With DFT-PBEsol, we obtain for infinite-layer LaNiO$_{2}$ (+2.4% uniaxial strain along [001], other dimensions held) (remark: doubtful) an energy relative to the unstrained cell of 5.625 meV/atom and a uniaxial stress, positive in tension of 5.862 GPa. Calculations on monoclinic AlBCu$_{4}$Ga$_{2}$S$_{8}$ (C2) (-1.5% biaxial strain in the (001) plane) with MACE-MPA-0 (machine-learned potential) yield an energy relative to the unstrained cell of 3.626 meV/atom and a mean in-plane stress, positive in tension of -2.196 GPa. Calculations on orthorhombic AlIn$_{5}$P$_{5}$Sb (Pmm2) (+1% uniaxial strain along [100]) with DFT (r2SCAN) yield an energy relative to the unstrained cell of 0.727 meV/atom and a uniaxial stress, positive in tension of 0.903 GPa. With GFN1-xTB (tight binding), we obtain for monoclinic C$_{2}$Ge$_{10}$SiSn$_{3}$ (Cm) (+3.6% uniaxial strain along [010]) an energy relative to the unstrained cell of 5.009 meV/atom and a uniaxial stress, positive in tension of 2.138 GPa. With MACE-MPA-0 (machine-learned potential), we obtain for cubic AuFe$_{4}$Mo (F$\bar{4}$3m) (+2% biaxial strain in the (001) plane, other dimensions held) an energy relative to the unstrained cell of 12.41 meV/atom and a mean in-plane stress, positive in tension of 7.314 GPa. Calculations on tetragonal CaGa$_{3}$Li (I$\bar{4}$m2) (-3% uniaxial strain along [100]) with PET-OMAD-S (machine-learned potential) yield an energy relative to the unstrained cell of 3.305 meV/atom and a uniaxial stress, positive in tension of -1.705 GPa. With MACE-MPA-0 (machine-learned potential), we obtain for orthorhombic Al$_{4}$As$_{4}$GaSb (Imm2) (-0.75% biaxial strain in the (001) plane) an energy relative to the unstrained cell of 0.726 meV/atom and a mean in-plane stress, positive in tension of -0.640 GPa. With SevenNet-0+D3(BJ) (machine-learned potential), we obtain for a 2D slab of NpO$_{5}$S (+1.2% biaxial strain in its plane) an energy relative to the unstrained cell of 0.744 meV/atom and a mean in-plane stress, positive in tension of 0.306 N/m. Calculations on orthorhombic CoCuRu$_{2}$W$_{4}$ (Amm2) (+2% uniaxial strain along [001]) with DFT (r2SCAN) (remark: doubtful) yield an energy relative to the unstrained cell of 5.318 meV/atom. With DFT-PBEsol, we obtain for Zr2PbP (P63/mmc) (-1% biaxial strain in the (10-10) plane) an energy relative to the unstrained cell of 1.039 meV/atom and a mean in-plane stress, positive in tension of -0.950 GPa. Calculations on trigonal Cd$_{5}$SSe$_{5}$Zn (P3m1) (-3% biaxial strain in the (0001) plane) with DFT (r2SCAN) (remark: doubtful: two programs disagree under PBEsol) yield an energy relative to the unstrained cell of 14.12 meV/atom. Calculations on trigonal Cd$_{3}$SSe$_{2}$ (P3m1) (+1.2% uniaxial strain along [0001]) with SevenNet-l3i5+D3(BJ) (machine-learned potential) yield an energy relative to the unstrained cell of 0.677 meV/atom and a uniaxial stress, positive in tension of 0.661 GPa. Calculations on hexagonal close-packed Ti (+0.5% biaxial strain in the (11-20) plane) with PET-OMat-S (machine-learned potential) yield an energy relative to the unstrained cell of 0.859 meV/atom and a mean in-plane stress, positive in tension of 1.189 GPa. With r2SCAN+D3(BJ), we obtain for triclinic C$_{4}$H$_{5}$NO$_{4}$S (P$\bar{1}$) (+1.5% biaxial strain in the (001) plane) an energy relative to the unstrained cell of 0.307 meV/atom and a mean in-plane stress, positive in tension of 0.301 GPa. Calculations on cubic Laves phase Co$_{2}$Nb (-3.6% uniaxial strain along [111]) with r2SCAN-L yield an energy relative to the unstrained cell of 19.81 meV/atom and a uniaxial stress, positive in tension of -13.85 GPa. Calculations on trigonal In$_{3}$Ni$_{2}$ (P$\bar{3}$m1) (-1.2% uniaxial strain along [0001]) with SG4 (remark: doubtful) yield an energy relative to the unstrained cell of 1.650 meV/atom.